First-principles data

AgInO (space group Cmme) (under an applied pressure of 6 GPa) was studied in PBEsol, where its average DOS within approximately ±0.2 eV of the Fermi level equals 0.104 states/eV per atom.
Within PBEsol+SOC, Ag6SnZn (space group Pmm2) is found to have an average DOS within approximately ±0.2 eV of the Fermi level of 0.335 states/eV per atom.
Within PBEsol, GeNi2Pd2Si (space group P-6m2) is found to have an average DOS within approximately ±0.2 eV of the Fermi level of 0.561 states/eV per atom.
Within r2SCAN+D3(BJ)-ATM, C3GeSi4 (space group Pm) ((001) in-plane biaxial strain of +2%) is found to have an average DOS within approximately ±0.2 eV of the Fermi level of 0.099 states/eV per atom.
Within LDA, AgCoCu2 (space group Pmm2) (ε_[001] = +1.6%, uniaxial) is found to have an average DOS within approximately ±0.2 eV of the Fermi level of 0.885 states/eV per atom, a mean magnitude of the group velocity on the Fermi surface of 2.930 10⁵ m/s, a spin polarisation in the vicinity of the Fermi level of -60.11 % and a highest spin moment of any atom of 1.447 μ_B.
Within vdW-DF2, dicopper antimonide (space group P4/nmm) is found to have an average DOS within approximately ±0.2 eV of the Fermi level of 0.379 states/eV per atom.
GaTe4V (space group P-6m2) was studied in PBE+D3(BJ), where its average DOS within approximately ±0.2 eV of the Fermi level equals 0.778 states/eV per atom, its spin polarisation in the vicinity of the Fermi level equals -28.23 % and its highest spin moment of any atom equals 0.767 μ_B.
Within r2SCAN, Au3PTe4 (space group I-42m) is found to have an average DOS within approximately ±0.2 eV of the Fermi level of 0.278 states/eV per atom.
Within PBE, Hf5Al2C3 (space group R-3m) is found to have an average DOS within approximately ±0.2 eV of the Fermi level of 0.269 states/eV per atom.
AuGaSTe (space group Fmmm) (at 1 GPa) was studied in r2SCAN, where its average DOS within approximately ±0.2 eV of the Fermi level equals 0.555 states/eV per atom.
Within PBE, MoTaW2 (space group P2/m) ((001) in-plane biaxial strain of +1.5%) is found to have an average DOS within approximately ±0.2 eV of the Fermi level of 0.397 states/eV per atom and a mean magnitude of the group velocity on the Fermi surface of 7.368 10⁵ m/s.
Within r2SCAN, CoIrMo2 (space group P3m1) (remark: doubtful: the average over energy may be far from the value at the Fermi level itself, and can even change the other way) is found to have an average DOS within approximately ±0.2 eV of the Fermi level of 0.813 states/eV per atom.
Within LAK, Au4SbSn (space group R3) (under an applied pressure of 2 GPa) is found to have an average DOS within approximately ±0.2 eV of the Fermi level of 0.359 states/eV per atom.
CCaFeO2 (space group P4/mmm) (using the SrFeCO2 cell parameters) was studied in PBE, where its average DOS within approximately ±0.2 eV of the Fermi level equals 0.340 states/eV per atom, its spin polarisation in the vicinity of the Fermi level equals -7.04 % and its highest spin moment of any atom equals 2.201 μ_B.
TaIrCo2 (space group P4/mmm) was studied in MS2, where its average DOS within approximately ±0.2 eV of the Fermi level equals 0.491 states/eV per atom and its mean magnitude of the group velocity on the Fermi surface equals 3.821 10⁵ m/s.
Within PBEsol, CsCl-type AgLa (+2% (001) biaxial strain, out-of-plane dimension fixed) is found to have an average DOS within approximately ±0.2 eV of the Fermi level of 1.082 states/eV per atom and a mean magnitude of the group velocity on the Fermi surface of 4.348 10⁵ m/s.
CuO3Zn2 (space group Imm2) was studied in PBE, where its average DOS within approximately ±0.2 eV of the Fermi level equals 0.584 states/eV per atom, its spin polarisation in the vicinity of the Fermi level equals -72.02 % and its highest spin moment of any atom equals 0.549 μ_B.
PtS6SnTa (space group P3m1) (ε_[1-100] = -3%, uniaxial) was studied in PBEsol+SOC, where its average DOS within approximately ±0.2 eV of the Fermi level equals 0.221 states/eV per atom.
C2SiW (space group P63mc) (ε_[11-20] = +1.5%, uniaxial) was studied in r2SCAN, where its average DOS within approximately ±0.2 eV of the Fermi level equals 0.321 states/eV per atom.
Within PBEsol, HfZn2 (space group Fd-3m) (using the HfCo2 cell parameters) is found to have an average DOS within approximately ±0.2 eV of the Fermi level of 1.002 states/eV per atom, a Hill-averaged shear modulus GH of 111.2 GPa, a Hill Young's modulus EH of 293.7 GPa, a C11 of 425.3 GPa, a C12 of 197.8 GPa and a C44 of 109.5 GPa.
NiIn2SnO6 (space group P-6m2) was studied in optB88-vdW, where its average DOS within approximately ±0.2 eV of the Fermi level equals 0.138 states/eV per atom.
MgZn (space group Pm-3m) (under an applied pressure of 5 GPa) was studied in r2SCAN+D3(BJ), where its average DOS within approximately ±0.2 eV of the Fermi level equals 0.281 states/eV per atom and its mean magnitude of the group velocity on the Fermi surface equals 13.04 10⁵ m/s.
Within PBEsol, Si3Sn5 (space group P3m1) is found to have an average DOS within approximately ±0.2 eV of the Fermi level of 0.180 states/eV per atom.
Within WC, AlN3Ta2 (space group P-6m2) (under an applied pressure of 4 GPa) is found to have an average DOS within approximately ±0.2 eV of the Fermi level of 0.034 states/eV per atom.
AgIn3Ni (space group P3m1) ((10-10) in-plane biaxial strain of +0.5%) was studied in LDA, where its average DOS within approximately ±0.2 eV of the Fermi level equals 0.296 states/eV per atom.
Mn2Pt (space group Immm) (using the PtNi2 cell parameters) was studied in PBEsol, where its average DOS within approximately ±0.2 eV of the Fermi level equals 1.414 states/eV per atom, its mean magnitude of the group velocity on the Fermi surface equals 2.751 10⁵ m/s, its spin polarisation in the vicinity of the Fermi level equals -3.90 % and its highest spin moment of any atom equals 0.760 μ_B.
Within r2SCAN, Zr2CSn MAX phase (space group P63/mmc) (+0.75% biaxial strain in the (0001) plane) is found to have an average DOS within approximately ±0.2 eV of the Fermi level of 0.367 states/eV per atom, an elastic strain energy of 1.513 meV/atom and a mean in-plane stress (negative in compression) of 1.920 GPa.
Within PBEsol, cubic double perovskite barium bismuthate is found to have an average DOS within approximately ±0.2 eV of the Fermi level of 0.102 states/eV per atom.
Within r2SCAN, FGaMnO5Sr2 (space group Pmmm) (+4.5% shear, axes [100] and [001]) (remark: not the ground state; doubtful) is found to have an average DOS within approximately ±0.2 eV of the Fermi level of 0.043 states/eV per atom and a spin polarisation in the vicinity of the Fermi level of -14.48 %.
C2NbTa (space group R-3m) (under an applied pressure of 1.5 GPa) was studied in WC, where its average DOS within approximately ±0.2 eV of the Fermi level equals 0.335 states/eV per atom and its mean magnitude of the group velocity on the Fermi surface equals 7.683 10⁵ m/s.
Within r2SCAN+D3(BJ), CdO4Sn3 (space group Pmm2) (under an applied pressure of 1.5 GPa) (remark: doubtful) is found to have an average DOS within approximately ±0.2 eV of the Fermi level of 0.071 states/eV per atom.
rock-salt tantalum monocarbide was studied in PBE, where its average DOS within approximately ±0.2 eV of the Fermi level equals 0.319 states/eV per atom and its mean magnitude of the group velocity on the Fermi surface equals 9.526 10⁵ m/s.